Simulation summary

a-InGaZnO4 (low density, 4.75 g/cc), O atom (bonded to 1 In, 1 Ga and 1 Zn; 3.24 Å from the defect) at interstitial H (charge -1; as a hydroxyl; nearest metals Zn at 2.4 Å, In at 2.7 Å, In at 2.8 Å, Zn at 2.9 Å and In at 2.9 Å) by r²SCAN (remark: not checked against measurements; a learned potential made the glass; metals trap two of the electrons, and in HSE06 such forms are almost never as stable as charge +1; includes a lasting rearrangement of the glass; without the cell's charged background, about 0.2 eV higher per unit of positive charge; with the core hole its sign may differ) => O 1s BE shift (initial state only) vs. mean O BE of the defect-free film -0.40 eV, initial-state O 1s core-level binding energy shift relative to the same atom in the defect-free structure -0.38 eV